First-principles data

DD-PBE0 on HSE06 geometries run on monoclinic HfO2 [P21/c], N on O's site next to N on O's site, charge -1, spin 1/2, on the O site with 4 Hf at a mean 2.20 Å and the O site with 4 Hf at a mean 2.20 Å, about Ci symmetry (remark: this charge is never the stable one) finished: total spin population on the Hf atoms = 0.05 electrons, total spin population on the N atoms = 0.85 electrons, total spin population on the O atoms = 0.11 electrons